DFT results

- Ag4SiGeTe6 (Cm, No. 8): r²SCAN lattice constant a 7.778 angstrom, unit-cell edge length b 13.16 angstrom, cell parameter along the c axis 7.768 angstrom, ρ 5.798 g/cm3, mean nearest-neighbor separation 2.624 angstrom, lattice angle β of the conventional cell 110.7 deg
- Hf3As4 (I-43d, No. 220): r²SCAN lattice constant a 8.109 angstrom, ρ 10.40 g/cm3, mean nearest-neighbor separation 2.752 angstrom, average distance from Hf to its 8 nearest neighbors 2.807 angstrom
- Fe5Hf (F-43m, No. 216), at 7.5 GPa: r²SCAN lattice constant a 6.747 angstrom, ρ 9.897 g/cm3, mean nearest-neighbor separation 2.517 angstrom, d_min(Hf–first shell) 2.798 angstrom, distance from Hf to its farthest first-shell neighbor 2.922 angstrom, (V − V0)/V0 -3.921 %
- Pt2Ta (Immm, No. 71): r²SCAN lattice constant a 2.835 angstrom, unit-cell edge length b 3.917 angstrom, cell parameter along the c axis 8.536 angstrom, ρ 20.01 g/cm3, mean nearest-neighbor separation 2.791 angstrom, d_min(Ta–first shell) 2.791 angstrom
- normal spinel magnesium aluminate, +1.2% uniaxial strain along [111]: r²SCAN lattice constant a 8.105 angstrom, ρ 3.550 g/cm3, mean nearest-neighbor separation 1.924 angstrom, d_min(Al–first shell) 1.916 angstrom, distance from Al to its farthest first-shell neighbor 1.925 angstrom, average lateral strain -0.226 %; vs measured: unstrained MgAl2O4 (spinel, Fd-3m): a = 8.08 Å (299 K, X-ray diffraction), density 3.59 g/cm³ (ceramic)
- SnRhNb half-Heusler, +1.5% uniaxial strain along [111]: r²SCAN lattice constant a 6.180 angstrom, ρ 8.852 g/cm3, mean nearest-neighbor separation 2.666 angstrom, d_min(Rh–first shell) 2.663 angstrom, distance from Rh to its farthest first-shell neighbor 2.714 angstrom, average lateral strain -0.459 %; vs measured: unstrained SnRhNb (AgAsMg type, F-43m): density 9.06 g/cm³ (powder, X-ray density); unstrained SnRhNb (MgAgAs type, F-43m): a = 6.132 Å
- Ge5Si2C (Cmm2, No. 35), at 16 GPa: r²SCAN lattice constant a 7.204 angstrom, unit-cell edge length b 7.232 angstrom, cell parameter along the c axis 5.090 angstrom, ρ 5.402 g/cm3, mean nearest-neighbor separation 2.082 angstrom, d_min(C–first shell) 1.921 angstrom
- AlB3P4 (Cm), +0.8% biaxial strain in the (010) plane: r²SCAN lattice constant a 11.31 angstrom, unit-cell edge length b 3.338 angstrom, cell parameter along the c axis 5.967 angstrom, ρ 2.739 g/cm3, mean nearest-neighbor separation 2.023 angstrom, d_min(P–first shell) 1.949 angstrom